Task: estimate the r²SCAN result for substitutional C on the Si site near the interface of SiO2 on the polar faces of 4H-SiC, model 3 (1.6 Å deep in 4H-SiC from interface 2, SiO2 on the (000-1) C face, 4-fold C-coordinated site) (remark: one site in one model; one charge is only metastable; the same calculation in HSE06 missed its lab check).
Answer: transition level above valence band of 4H-SiC (+2/+1) -0.26 eV, transition level above valence band of 4H-SiC (+2/0) -0.14 eV, transition level above valence band of 4H-SiC (+1/0) -0.02 eV and transition level above valence band of 4H-SiC (0/-1) 3.09 eV